Calculated properties

Formula	Case	Method	Nearest-neighbor W-Sb distance (charge state +1) [Å]	off-center displacement of W (charge state +1) [Å]	Nearest-neighbor W-Sb distance (charge state 0) [Å]	off-center displacement of W (charge state 0) [Å]	Nearest-neighbor W-Sb distance (charge state -1) [Å]	off-center displacement of W (charge state -1) [Å]
AlSb	point defect W_{Al}	DD-RSH-CAM	2.67	0.09	2.69	0.08	2.70	0.03